{"compound": "low-density amorphous InGaZnO4 (4.75 g/cm³)", "system": "O atom (bonded to 1 Ga and 2 Zn; 3.91 Å from the defect) at interstitial H (charge -1; as a hydroxyl; nearest metals Ga at 2.5 Å, Zn at 2.5 Å, Ga at 2.9 Å, Zn at 2.9 Å and Zn at 3.2 Å)", "method": "r2SCAN", "remark": "not checked against measurements; a learned potential made the glass; metals trap two of the electrons, and in HSE06 such forms are almost never as stable as charge +1; includes a lasting rearrangement of the glass; without the cell's charged background, about 0.2 eV higher per unit of positive charge; with the core hole its sign may differ", "initial-state oxygen 1s core-electron binding energy minus its mean value in the film without defects [eV]": -0.42, "change in the atom's initial-state O 1s binding energy on introducing the defect [eV]": -0.20}